Simulation summary

| crystal | symmetry | theory | volume [Å³/atom] |
|---|---|---|---|
| Mo<sub>2</sub>HfCN<sub>2</sub> | P3m1 | vdW-DF-cx | 11 |